crystal; space group; theory; remark; result
Fe3NiRh2; Cmmm; r2SCAN + spin-orbit coupling; -; "Ni orbital moment for magnetization along the a axis 0.045 μ_B; Ni orbital moment for magnetization along the c axis 0.059 μ_B"
Sc2Rh4GeSi; Amm2; r²SCAN; -; "ε″ (interband, 0.5 eV) 34; ε″ (interband, 0.75 eV) 33; ε″ (interband, 1 eV) 19; ε″ (interband, 1.25 eV) 15; ε″ (interband, 1.5 eV) 15; ε″ (interband, 2 eV) 21"
BaRuTeO6; P312; r2SCAN shifted to the HSE06 gap; -; "n⊥c (λ = 589 nm) 2.75; refractive index nc at 589 nm 1.96"
Hf3TaFe8; R3m; r²SCAN; -; "Vzz at the Ta nucleus -1.42 ×10²¹ V/m²; Ta-site field-gradient asymmetry parameter 0.00; Ta NQCC (absolute value) 108 MHz; Ta NQR frequency ν_NQR (highest line) 23.2 MHz"
NbPd6Au2; P4_2/mnm; r²SCAN; -; product of resistivity and electron mean free path along the least favourable axis 16.4 ×10⁻¹⁶ Ω m²
MoRu2; C2/m; r²SCAN; -; "bandwidth of hyperbolic dispersion 0.00 eV; average imaginary part of the interband relative permittivity (800–2500 nm) 75"
SbF3; C2/m; r2SCAN+rVV10; -; "⟨V_Bader⟩(Sb) 18.6 Å³; ⟨V_Bader⟩(F) 14.5 Å³"
PuBrF; P4/nmm; r2SCAN+U; -; "occupation n_6d per Pu atom 0.9; EF-referenced center of mass of the occupied Pu 6d partial DOS -6.76 eV; occupation n_5f per Pu atom 5.9; EF-referenced center of mass of the occupied Pu 5f partial DOS -0.45 eV; occupation n_4p per Br atom 5.2; EF-referenced center of mass of the occupied Br 4p partial DOS -5.70 eV"
YPdAl4; Cmcm; r²SCAN; -; "L* value 81; CIELAB red-green coordinate a* 1; color parameter b* -1; C* (CIELAB color) 2"
AgVAsO6; C2/c; r²SCAN; -; "ΔE_hull 73 meV per atom; atomisation energy per atom 4.50 eV atom⁻¹; calculated density 5.44 g/cm3"
Sr2CoFeO6; I4/mmm; r2SCAN+U; metallic, and in good metals electrons carry most of the heat; "ratio of bulk modulus to shear modulus 1.60; speed of sound (longitudinal) 6.82 km s⁻¹; vt 3.98 km s⁻¹; average speed of sound 4.42 km s⁻¹; Debye temp. 584 K; minimum lattice thermal conductivity 1.6 W/m-K"
RbK2BiSe3; P2_13; r2SCAN+rVV10; -; "Vzz at the Rb nucleus -2.06 ×10²¹ V/m²; Rb-site field-gradient asymmetry parameter 0.00; Rb NQCC (absolute value) 6.64 MHz; Rb NQR frequency ν_NQR (highest line) 3.32 MHz; Vzz at the Bi nucleus -30.9 ×10²¹ V/m²; Bi-site field-gradient asymmetry parameter 0.00"